First-principles data

Crystal & System & Theory & Remark & Result \\
\hline
vacuum-separated HfO2 (001) slab containing 6 cation layers and constructed from the monoclinic structure (space group P21/c) & 2×1 cell, bare, doped with 1 Al for Hf and 1 interstitial H per 53 Å² cell, dopants in the outermost cation layer & one-shot HSE06 on r2SCAN+rVV10 orbitals and geometries & not checked against measurements & solution energy (taking up corundum and H2O and giving off monoclinic HfO2) -1.375 eV per Al \\
free-standing ZrO2 slab (parent phase: polar orthorhombic Pca21, orientation: (100), cation layers: 6) & 2 Al_Zr (2nd cation layer) + 1 V_O per 1×2 cell, cell area 51 Å², clean slab, polar axis ∥ [001] & one-shot HSE06 on r2SCAN+rVV10 orbitals and geometries & not checked against measurements; the doped film is only metastable & solution energy (taking up corundum and giving off monoclinic ZrO2) 0.724 eV per Al \\